Simulation summary

Q: What does DFT (r2SCAN) give for the 197Au Mössbauer spectrum of orthorhombic Zn$_{3}$Au$_{2}$Mg$_{3}$ (space group Cmcm, no. 63)?
A: The quadrupole splitting (Au) is 1.85 mm/s, the field gradient Vzz (Au) is 15.1 ×10²¹ V/m² and the field gradient's asymmetry (Au) is 0.99.

Q: What does DFT (r2SCAN) give for the 197Au Mössbauer spectrum of Sr2Pt3AuAs4 (space group P-4m2)?
A: The quadrupole splitting (Au) is -0.30 mm/s, the field gradient Vzz (Au) is -2.87 ×10²¹ V/m² and the field gradient's asymmetry (Au) is 0.00.

Task: estimate the DFT (r2SCAN) result for the 193Ir Mössbauer spectrum of tetragonal Ag$_{3}$IrLa$_{4}$ (space group P4/mmm, no. 123).
Answer: quadrupole splitting (Ir) -0.18 mm/s

Q: What does r2SCAN+rVV10 give for the 193Ir Mössbauer spectrum of monoclinic IrRhSr$_{2}$ (space group Cm, no. 8)?
A: The quadrupole splitting (Ir) is 2.38 mm/s, the field gradient Vzz (Ir) is 15.1 ×10²¹ V/m² and the field gradient's asymmetry (Ir) is 0.36.

Q: What does DFT (r2SCAN) give for the 193Ir Mössbauer spectrum of MgIrAl2 (space group Cmcm)?
A: The quadrupole splitting (Ir) is -0.60 mm/s, the field gradient Vzz (Ir) is -3.49 ×10²¹ V/m² and the field gradient's asymmetry (Ir) is 0.83.

Q: What does DFT (r2SCAN) give for the 193Ir Mössbauer spectrum of orthorhombic In$_{4}$IrLa (space group Cmcm, no. 63)?
A: The quadrupole splitting (Ir) is 1.20 mm/s, the field gradient Vzz (Ir) is 7.49 ×10²¹ V/m² and the field gradient's asymmetry (Ir) is 0.51.

Q: What does r2SCAN+rVV10 give for the 197Au Mössbauer spectrum of rhombohedral SnAuLaS (space group R-3m, no. 166)?
A: The quadrupole splitting (Au) is 0.61 mm/s, the field gradient Vzz (Au) is 5.74 ×10²¹ V/m² and the field gradient's asymmetry (Au) is 0.00.

Task: estimate the DFT (r2SCAN) result for the 193Ir Mössbauer spectrum of tetragonal PtIr$_{2}$Nb (space group P4/mmm, no. 123).
Answer: quadrupole splitting (Ir) 0.85 mm/s, field gradient Vzz (Ir) 5.19 ×10²¹ V/m² and field gradient's asymmetry (Ir) 0.64

Task: estimate the DFT (r2SCAN) result for the 197Au Mössbauer spectrum of NiAu2GaO4 (space group P-3m1).
Answer: quadrupole splitting (Au) -1.99 mm/s, field gradient Vzz (Au) -18.8 ×10²¹ V/m² and field gradient's asymmetry (Au) 0.05

Q: What does DFT (r2SCAN) give for the 197Au Mössbauer spectrum of orthorhombic Zn$_{5}$AuCa$_{6}$ (space group Cmmm, no. 65)?
A: The quadrupole splitting (Au) is -0.39 mm/s, the field gradient Vzz (Au) is -3.60 ×10²¹ V/m² and the field gradient's asymmetry (Au) is 0.24.

Q: What does DFT (r2SCAN) give for the 197Au Mössbauer spectrum of monoclinic Al$_{3}$Au$_{2}$Y$_{2}$ (space group C2/m, no. 12)?
A: The quadrupole splitting (Au) is 2.14 mm/s, the field gradient Vzz (Au) is 19.4 ×10²¹ V/m² and the field gradient's asymmetry (Au) is 0.48.

Q: What does DFT (r2SCAN) give for the 197Au Mössbauer spectrum of La2AgAu (space group Pmn21)?
A: The quadrupole splitting (Au) is -1.74 mm/s, the field gradient Vzz (Au) is -15.4 ×10²¹ V/m² and the field gradient's asymmetry (Au) is 0.66.

Q: What does DFT (r2SCAN) give for the 197Au Mössbauer spectrum of hexagonal AuMn$_{2}$C (space group P6$_{3}$/mmc, no. 194)?
A: The quadrupole splitting (Au) is -1.71 mm/s, the field gradient Vzz (Au) is -16.2 ×10²¹ V/m² and the field gradient's asymmetry (Au) is 0.00.

Task: estimate the DFT (r2SCAN) result for the 197Au Mössbauer spectrum of Ba3Au2Al7 (space group R-3m).
Answer: quadrupole splitting (Au) -2.01 mm/s, field gradient Vzz (Au) -19.0 ×10²¹ V/m² and field gradient's asymmetry (Au) 0.00

Q: What does r2SCAN+rVV10 give for the 197Au Mössbauer spectrum of trigonal Au$_{2}$SrTe$_{2}$ (space group P-3m1, no. 164)?
A: The quadrupole splitting (Au) is 3.51 mm/s, the field gradient Vzz (Au) is 33.1 ×10²¹ V/m² and the field gradient's asymmetry (Au) is 0.00.

Q: What does r2SCAN+rVV10 give for the 197Au Mössbauer spectrum of tetragonal AuCa$_{8}$Sb$_{5}$ (space group I-4, no. 82)?
A: The quadrupole splitting (Au) is -0.45 mm/s, the field gradient Vzz (Au) is -4.22 ×10²¹ V/m² and the field gradient's asymmetry (Au) is 0.00.